Calculated properties

## a-MoO3 surface (4.1 OH nm⁻²) representing the native oxide of molybdenum, reaction Ru(EtCp)2 → C14H17Ru* + H* (by C-H scission; Ru(EtCp)2 = bis(ethylcyclopentadienyl)ruthenium) at a full inhibitor layer of butylphosphonic acid (bound by BuPO3H2 + OH* → PC4H10O3* + H2O; 3.4 per nm²), supercell area of 1.46 nm²
r2SCAN+rVV10 results
remark: not checked against measurements; one patch of a glass that a learned potential made
reaction energy (from the separated reactants to the adsorbed products): 0.23 eV

## amorphous Si3N4 surface with 4.3 NH2 nm⁻² and 4.3 NH nm⁻², reaction N-H* + Si(NCO)4 → N-Si(NCO)3* + HNCO, supercell area of 1.16 nm²
r2SCAN+rVV10 results
remark: not checked against measurements; its edge-sharing tetrahedra may be unusually reactive; one patch of a glass that a learned potential made; the slab has a lower form
reaction energy (from the separated reactants to the adsorbed products): -1.40 eV
reaction energy (from the separated reactants to the separated products): -0.83 eV
desorption energy of the gaseous product: 0.58 eV

## disordered RuO2 layer on Ru(0001), with 3.8 OH per nm² (a model of ruthenium's native oxide), reaction MoCl5 → MoCl4* + Cl* at a full inhibitor layer of acetylacetone (enol) (bound by Hacac + OH* → C5H7O2* + H2O; 2.5 per nm²), less one molecule per cell,, supercell area of 1.57 nm²
rev-vdW-DF2//r2SCAN+rVV10 results
remark: not checked against measurements; a structure isn't fully relaxed; its electronic state is in doubt; one patch of a glass that a learned potential made
reaction energy (from the separated reactants to the adsorbed products): -2.21 eV

## amorphous SiO2 with 4.1 Si-CH3 per nm², reaction Ru(PhEt)(Et-chd) → Ru(PhEt)* + Et-chd (Ru(PhEt)(Et-chd) = (1-ethyl-1,4-cyclohexadiene)(ethylbenzene)ruthenium), 1.45 nm² cell
rev-vdW-DF2//r2SCAN+rVV10 results
remark: not checked against measurements; may include the release of crowding strain; one patch of a glass that a learned potential made; the slab may have a lower form
reaction energy (from the separated reactants to the separated products): 2.70 eV

## clean tungsten (110) surface, reaction [C6H6N]* + HfCpCl3 → Cl* + [C6H6N]Hf(C5H5)Cl2* (HfCpCl3 = trichloro(cyclopentadienyl)hafnium) at a full inhibitor layer of aniline (bound by aniline → C6H6N* + ½ H2; 2.7 per nm²), supercell area of 1.48 nm²
rev-vdW-DF2//r2SCAN+rVV10 results
remark: not checked against measurements
reaction energy (from the separated reactants to the adsorbed products): -0.71 eV

## GaN(0001) with θ(OH) = 0.75 and θ(H2O) = 0.25 per top-layer Ga atom, reaction O-H* + Ru(EtCp)2 → O-Ru(EtCp)* + EtCpH (Ru(EtCp)2 = bis(ethylcyclopentadienyl)ruthenium), supercell area of 1.05 nm²
rev-vdW-DF2//r2SCAN+rVV10 results
remark: not checked against measurements; the polar slab has an unscreened field; the slab has a lower form
reaction energy (from the separated reactants to the adsorbed products): 0.98 eV
reaction energy (from the separated reactants to the separated products): 0.89 eV

## TiN (100), bare, reaction [C6H5N]H* + Mn(iPr-amd)2 → [C6H5N]Mn(iPr-amd)* + HiPr-amd (Mn(iPr-amd)2 = bis(N,N'-diisopropylacetamidinato)manganese) at a full inhibitor layer of aniline (bound by aniline → C6H6N* + ½ H2; 4.5 per nm²), less one molecule per cell,, supercell area of 1.78 nm²
optB88-vdW//r2SCAN+rVV10 results
remark: not checked against measurements
reaction energy (from the separated reactants to the adsorbed products): 1.46 eV

## amorphous WO3 with 4.1 OH per nm² (a model of tungsten's native oxide), carrying the product of O-H* + Ru(dmbd)(CO)3 → O-Ru(CO)3(dmbd·H)*, reaction Ru(CO)3(dmbd·H)* + H2 → RuH(CO)3(dmbd·H)* + H* (with that H on an atom that held the fragment), supercell area of 1.46 nm²
HSE06-D3(BJ)//r2SCAN+rVV10 results
remark: not checked against measurements; a product has no bond to the surface, and might desorb; one patch of a glass that a learned potential made; other bonds change too
reaction energy (from the separated reactants to the adsorbed products): -0.35 eV

## Si(100)-(2×1) with one Si–NH2 and one Si–H per dimer and all Si–NH2 sites along the same edge of the row, reaction Mo(CO)6 → Mo(CO)5* + CO, supercell area of 1.18 nm²
rev-vdW-DF2//r2SCAN+rVV10 results
remark: not checked against measurements
reaction energy (from the separated reactants to the adsorbed products): 0.21 eV
reaction energy (from the separated reactants to the separated products): 0.34 eV
desorption energy of the gaseous product: 0.13 eV

## bare W-terminated WC(0001), reaction [C6H6N]* + Ru(tmm)(CO)3 → [C6H6N]Ru(tmm)(CO)2* + CO (Ru(tmm)(CO)3 = tricarbonyl(trimethylenemethane)ruthenium) at a full inhibitor layer of aniline (bound by aniline → C6H6N* + ½ H2; 3.4 per nm²), less one molecule per cell,, supercell area of 0.88 nm²
optB88-vdW//r2SCAN+rVV10 results
remark: not checked against measurements; the layer has a lower form
reaction energy (from the separated reactants to the adsorbed products): -1.82 eV
reaction energy (from the separated reactants to the separated products): 0.57 eV

## amorphous Ta2O5 with 4.7 OH per nm², carrying the product of O-H* + MoCp2H2 → O-MoH(C5H5)2* + H2, reaction MoH(C5H5)2* + H2 → MoH2(C5H5)* + CpH, 1.27 nm² cell
HSE06-D3(BJ)//r2SCAN+rVV10 results
remark: not checked against measurements; its electronic state is in doubt; one patch of a glass that a learned potential made; the precursor's own reaction is doubtful; the slab has a lower form
reaction energy (from the separated reactants to the separated products): 2.11 eV
desorption energy of the gaseous product: 1.57 eV

## (0001) facet of hexagonal La2O3 bearing 10.0 hydroxyl (OH) groups per square nanometer, reaction [C6H6N]* + MoO2Cl2 → Cl* + [C6H6N]MoO2Cl at a full inhibitor layer of aniline (bound by aniline + OH* → C6H6N* + H2O; 3.3 per nm²), supercell area of 1.20 nm²
HSE06-D3(BJ)//r2SCAN+rVV10 results
remark: not checked against measurements; other bonds change too; the slab has a lower form; the surface has many forms, and lower ones may exist
reaction energy (from the separated reactants to the adsorbed products): -1.94 eV

## distorted bare cubic TaN(100) surface, reaction RuCpEt(CO)2 → Ru(C5H5)(CO)2* + Et* (RuCpEt(CO)2 = dicarbonyl(cyclopentadienyl)(ethyl)ruthenium), supercell area of 1.54 nm²
RPBE//r2SCAN+rVV10 results
remark: not checked against measurements; a structure isn't fully relaxed; its electronic state is in doubt; the ideal slab's distortion is peculiar to this cell
reaction energy (from the separated reactants to the adsorbed products, with the surface annealed): -1.63 eV

## clean copper (111) surface, reaction HfCp(NMe2)3 → C11H22HfN3* + H* (by C-H scission; HfCp(NMe2)3 = (cyclopentadienyl)tris(dimethylamido)hafnium) at a full inhibitor layer of thiophene (bound by thiophene → C4H3S* + ½ H2; 4.7 per nm²), supercell area of 1.48 nm²
rev-vdW-DF2//r2SCAN+rVV10 results
remark: not checked against measurements; a product has no bond to the surface, and might desorb
reaction energy (from the separated reactants to the adsorbed products): 0.84 eV

## NiAl (110), bare, reaction Ru(tmm)(CO)3 → C7H5O3Ru* + H* (by C-H scission; Ru(tmm)(CO)3 = tricarbonyl(trimethylenemethane)ruthenium), supercell area of 0.92 nm²
optB88-vdW//r2SCAN+rVV10 results
remark: not checked against measurements
reaction energy (from the separated reactants to the adsorbed products, with the surface annealed): -0.65 eV

## clean rhodium (111) surface, reaction MoO2Cl2 → MoOCl2* + O* at a full inhibitor layer of butanethiol (bound by BuSH → C4H9S* + ½ H2; 7.0 per nm²), less one molecule per cell,, supercell area of 0.99 nm²
rev-vdW-DF2//r2SCAN+rVV10 results
remark: not checked against measurements; its electronic state is in doubt; r2SCAN+rVV10's magnetism here may be an artefact; the reference layer relaxed to a lower form
reaction energy (from the separated reactants to the adsorbed products): 0.99 eV

## clean molybdenum (110) surface, reaction C9H13O3Si* + H2 → SiPh(OMe)3 + H* at a full inhibitor layer of trimethoxy(phenyl)silane (bound by SiPh(OMe)3 → SiC9H13O3* + ½ H2; 1.3 per nm²), supercell area of 1.54 nm²
optB88-vdW//r2SCAN+rVV10 results
remark: r2SCAN+rVV10 missed its lab check on layers' densities and losses
reaction energy (from the separated reactants to the adsorbed products): -0.92 eV
reaction energy (from the separated reactants to the separated products): 2.68 eV
desorption energy of the gaseous product: 3.60 eV

## H-capped germanium (100)-(2×1) surface, one H on each atom of the dimers, reaction Ge-H* + MoCl5 → Ge-MoCl4* + HCl, supercell area of 1.28 nm²
HSE06-D3(BJ)//r2SCAN+rVV10 with a ωB97M-V cluster correction results
remark: not checked against measurements
reaction energy (from the separated reactants to the adsorbed products): -1.27 eV
reaction energy (from the separated reactants to the separated products): -0.99 eV
desorption energy of the gaseous product: 0.28 eV

## bare Pt(111), reaction [C2H3O2]* + Ru(tmm)(CO)3 → [C2H3O2]Ru(tmm)(CO)2* + CO (Ru(tmm)(CO)3 = tricarbonyl(trimethylenemethane)ruthenium) at a full inhibitor layer of acetic acid (bound by AcOH → C2H3O2* + ½ H2; 7.2 per nm²), less one molecule per cell,, 1.67 nm² cell
r2SCAN+rVV10 results
remark: not checked against measurements
reaction energy (from the separated reactants to the adsorbed products): -1.00 eV
reaction energy (from the separated reactants to the separated products): 1.04 eV

## clean ruthenium (0001) surface, reaction C3H7O* + H2O → iPrOH + OH* at a full inhibitor layer of isopropanol (bound by iPrOH → C3H7O* + ½ H2; 3.8 per nm²), supercell area of 1.57 nm²
RPBE//r2SCAN+rVV10 results
remark: r2SCAN+rVV10 missed its lab check on layers' densities and losses; a structure isn't fully relaxed
reaction energy (from the separated reactants to the adsorbed products): 0.34 eV
reaction energy (from the separated reactants to the separated products): -0.36 eV
desorption energy of the gaseous product: -0.70 eV

## amorphous Al2O3 surface bearing 7.2 OH groups per nm², reaction O-H* + MoCl5 → O-MoCl4* + HCl at a full inhibitor layer of phenylphosphonic acid (bound by PhPO3H2 + OH* → PC6H6O3* + H2O; 3.6 per nm²), supercell area of 1.11 nm²
HSE06-D3(BJ)//r2SCAN+rVV10 results
remark: not checked against measurements; one patch of a glass that a learned potential made; other bonds change too; the slab has a lower form
reaction energy (from the separated reactants to the adsorbed products): 1.75 eV
reaction energy (from the separated reactants to the separated products): 1.80 eV

## clean NiSi(010) (Pnma setting, b the shortest axis), reaction Hf(NMe2)4 → Hf(NMe2)3* + NMe2* (Hf(NMe2)4 = tetrakis(dimethylamido)hafnium) at a full inhibitor layer of aniline (bound by aniline → C6H6N* + H*; 2.7 per nm²), supercell area of 1.13 nm²
r2SCAN+rVV10 results
remark: not checked against measurements; the slab has a lower form
reaction energy (from the separated reactants to the adsorbed products): 1.38 eV

## hydroxylated rutile SnO2(110) (4.7 terminal and 4.7 bridging OH per nm²), reaction O-H* + MoO2Cl2 → O-MoO2Cl* + HCl, supercell area of 1.29 nm²
optB88-vdW//r2SCAN+rVV10 results
remark: not checked against measurements; sensitive to the slab's thickness
reaction energy (from the separated reactants to the adsorbed products): -0.49 eV
reaction energy (from the separated reactants to the separated products): -0.24 eV
desorption energy of the gaseous product: 0.25 eV

## chlorinated (-111) surface of monoclinic HfO2 with terminal and bridging Cl coverages of 2.3 and 6.9 nm⁻², respectively, reaction Cl* + HfCp(NMe2)3 → NMe2* + Hf(C5H5)Cl(NMe2)2 (HfCp(NMe2)3 = (cyclopentadienyl)tris(dimethylamido)hafnium), supercell area of 1.31 nm²
optB88-vdW//r2SCAN+rVV10 results
remark: not checked against measurements; includes the strain of a crowded layer
reaction energy (from the separated reactants to the adsorbed products): -0.91 eV
reaction energy (from the separated reactants to the separated products): 0.00 eV
desorption energy of the gaseous product: 0.91 eV

## H/Si0.5Ge0.5(100)-(2×1) (two H per dimer, one on each atom), reaction Si-H* + RuCp2 → Si-Ru(C5H5)* + CpH (with further changes of bonds; RuCp2 = bis(cyclopentadienyl)ruthenium), supercell area of 1.22 nm²
r2SCAN+rVV10 results
remark: not checked against measurements; one random arrangement of the alloy; the gaseous product is hardly bound there
reaction energy (from the separated reactants to the adsorbed products): 1.02 eV

## AlN(0001), with NH2 on three in four of the top Al atoms and NH3 on the rest, carrying the product of Ru(PhEt)(Et-chd) → Ru(PhEt)* + Et-chd, reaction Ru(PhEt)* + H2 → RuH(PhEt·H)*, supercell area of 1.00 nm²
r2SCAN+rVV10 results
remark: not checked against measurements; a structure isn't fully relaxed; the path runs on past a lower product; the polar slab has an unscreened field; the precursor's own reaction is doubtful
reaction energy (from the separated reactants to the adsorbed products): -0.43 eV

## amorphous TiO2 with 4.1 OH per nm², carrying the product of O-H* + Ru(chd)(CO)3 → O-Ru(CO)3(chd·H)*, reaction Ru(CO)3(chd·H)* + H2 → Ru(CO)2(chd·H)(H2)* + CO, supercell area of 1.46 nm²
HSE06-D3(BJ)//r2SCAN+rVV10 results
remark: not checked against measurements; one patch of a glass that a learned potential made
reaction energy (from the separated reactants to the adsorbed products): 0.71 eV
reaction energy (from the separated reactants to the separated products): 0.92 eV
desorption energy of the gaseous product: 0.20 eV

## amorphous InGaZnO4 surface bearing 6.9 OH groups per nm², reaction [C6H5N]H* + Ru(EtCp)2 → [C6H5N]Ru(EtCp)* + EtCpH (Ru(EtCp)2 = bis(ethylcyclopentadienyl)ruthenium) at a full inhibitor layer of aniline (bound by aniline + OH* → C6H6N* + H2O; 4.3 per nm²), less one molecule per cell,, supercell area of 1.16 nm²
HSE06-D3(BJ)//r2SCAN+rVV10 results
remark: not checked against measurements; one patch of a glass that a learned potential made; the slab has a lower form
reaction energy (from the separated reactants to the adsorbed products): 2.73 eV
reaction energy (from the separated reactants to the separated products): 2.76 eV

## clean CoSi2(111) terminated by a Si-Co-Si trilayer, reaction MoO2Cl2 → MoO2Cl* + Cl* at a full inhibitor layer of (dimethylamino)trimethylsilane (bound by SiMe3(NMe2) → SiC5H14N* + H*; 2.7 per nm²), supercell area of 1.10 nm²
r2SCAN+rVV10 results
remark: not checked against measurements; the inhibitors move aside, over an unknown barrier
reaction energy (from the separated reactants to the adsorbed products): -1.80 eV

## hydroxylated monoclinic ZrO2(-111), with 4.5 bridging OH per nm², carrying the product of O-H* + Ru(PhEt)(Et-chd) → O-Ru(PhEt)(Et-chd·H)*, reaction Ru(PhEt)(Et-chd·H)* + H2 → RuH(PhEt)(Et-chd·H)* + H* (with that H on an atom that held the fragment), 1.33 nm² cell
HSE06-D3(BJ)//r2SCAN+rVV10 results
remark: not checked against measurements; the reference surface relaxed to a lower form; the surface rearranged as it relaxed
reaction energy (from the separated reactants to the adsorbed products, with the surface annealed): -0.57 eV

## wurtzite CoO(0001) with 5.7 bridging OH per nm² (a model of native cobalt oxide), reaction O-H* + Hf(NO3)4 → O-Hf(NO3)3* + HNO3, supercell area of 1.40 nm²
r2SCAN+rVV10 results
remark: not checked against measurements
reaction energy (from the separated reactants to the adsorbed products): -1.70 eV
reaction energy (from the separated reactants to the separated products): -1.43 eV
desorption energy of the gaseous product: 0.28 eV